{"formula": "rhombohedral InAl₃O₆", "sg": "R3", "xc": "SevenNet-0 (machine-learned potential)", "shear modulus (VRH average) [GPa]": 96.46, "isotropic Young's modulus in the Voigt–Reuss–Hill (VRH) scheme [GPa]": 248.3, "elastic constant C11 [GPa]": 362.7, "elastic constant C12 [GPa]": 152.4, "elastic constant C13 [GPa]": 104.9, "elastic constant C33 [GPa]": 313.3}
{"formula": "cubic NiIr", "sg": "Fd3̄m", "xc": "MACE-MPA-0 (machine-learned potential)", "shear modulus (VRH average) [GPa]": 135.5, "isotropic Young's modulus in the Voigt–Reuss–Hill (VRH) scheme [GPa]": 351.9, "Γ-point frequency of the computational cell's topmost phonon branch [cm^-1]": 217.4, "total energy with respect to the P4/mmm-ordered phase [meV/atom]": -8.107, "VRH Poisson's ratio": 0.298, "polycrystalline longitudinal sound velocity [km/s]": 5.425}